Within rev-vdW-DF2//r2SCAN+rVV10, Mo(CO)6 adsorbed on a full inhibitor layer of butanal (bound by butanal → C4H7O* + ½ H2; 4.0 per nm²) on bare W(110) slab (lateral cell area: 1.48 nm²) (remark: not checked against measurements) is found to have a ΔE_ads for the molecularly adsorbed state (negative = stable) of -0.27 eV.

1-hexyne adsorbed on bare Cu(111) slab (lateral cell area: 0.88 nm²) was studied in optB88-vdW//r2SCAN+rVV10 (remark: not checked against measurements), where its ΔE_ads for the molecularly adsorbed state (negative = stable) equals -1.49 eV.

Within r2SCAN+rVV10, Mo(C6H6)2 adsorbed on a full inhibitor layer of bis(dimethylamino)dimethylsilane (bound by SiMe2(NMe2)2 → SiC6H17N2* + ½ H2; 2.0 per nm²), less one molecule per cell, on bare Mo(110) slab (lateral cell area: 1.54 nm²) (remark: not checked against measurements; a structure isn't fully relaxed; its electronic state is in doubt; the inhibitors move aside, over an unknown barrier) is found to have a ΔE_ads for the molecularly adsorbed state (negative = stable) of -2.60 eV.

MoO2Cl2 adsorbed on a full inhibitor layer of methanesulfonic acid (bound by MeSO3H + OH* → CH3SO3* + H2O; 3.4 per nm²) on a-SiO2 (4.1 OH/nm²) (lateral cell area: 1.45 nm²) was studied in optB88-vdW//r2SCAN+rVV10 (remark: not checked against measurements; one patch of a glass that a learned potential made; the slab has a lower form), where its ΔE_ads for the molecularly adsorbed state (negative = stable) equals -0.70 eV.